- Mo(110), with half a layer of O in threefold hollows (2×1), reaction H2 → H* + H* (on the surface's metal atoms), 1.12 nm² cell: r²SCAN+rVV10 partial charge of the reacting Mo atom at the transition state from Bader analysis 0.52 e
- amorphous SiO2 surface with an OH density of 4.1 nm⁻², reaction O-H* + MoF6 → O-MoF5* + HF at a full inhibitor layer of acetylacetone (enol) (bound by Hacac → C5H7O2* + H*; 0.7 per nm²), supercell area of 1.45 nm²: r²SCAN+rVV10 (remark: one patch of a glass that a learned potential made; the slab has a lower form) partial charge of the reacting Mo atom at the transition state from Bader analysis 3.19 e, partial charge of the reacting F atom at the transition state from Bader analysis -0.67 e